Calculated properties

When Ga<sub>4</sub>AlP<sub>5</sub> [R3m, no. 160] (strained +6.75% in shear between [11-20] and [1-100]) is calculated with r2SCAN, the hole effective mass (harmonic mean over directions) is 0.260 m_e, the strain-induced change in total energy is 17.77 meV/atom and the τ<sub>shear</sub> is 4.138 GPa.
We ran PBEsol+D3(BJ) on InGa<sub>2</sub>AlO<sub>6</sub> [R3, no. 146] (remark: doubtful) and found that its hole effective mass (harmonic mean over directions) is 1.580 m_e.
We ran r2SCAN on SrCaSn<sub>2</sub>O<sub>6</sub> [Imm2, no. 44] (remark: doubtful) and found that its hole effective mass (harmonic mean over directions) is 1.895 m_e.
When MnTiO<sub>3</sub>-II (under an applied pressure of 4 GPa) is calculated with BLYP (remark: doubtful), the hole effective mass (harmonic mean over directions) is 4.667 m_e.